Computed values

- Al_1 on Ru(10-10): RPBE (remark: the same calculation in r2SCAN+rVV10 missed its lab check on barriers; the program warned about an electronic state; the slab's magnetism may be an artefact) hopping diffusion barrier in the second easiest direction 0.973 eV
- Ti_1 on Ag(110): RPBE (remark: the same calculation in r2SCAN+rVV10 missed its lab check on barriers; the adatom is metastable, as it's lower once it enters or rearranges the surface) hopping diffusion barrier in the second easiest direction 1.254 eV, barrier for exchange with a surface atom 0.120 eV